[optB88-vdW//rev-vdW-DF2] elementary step H2O* + * → OH* + H* on Mo(110) (remark: the same calculation in rev-vdW-DF2 missed its lab check): activation energy from the adsorbed reactant = 0.40 eV, apparent activation energy relative to the gas-phase reactant = -0.28 eV
[RPBE//rev-vdW-DF2] elementary step HCpEt* → CpEt* + H* on the (0001) surface of ruthenium, EtCpH: 1-ethylcyclopentadiene: activation energy from the adsorbed reactant = 0.17 eV, apparent activation energy relative to the gas-phase reactant = -0.36 eV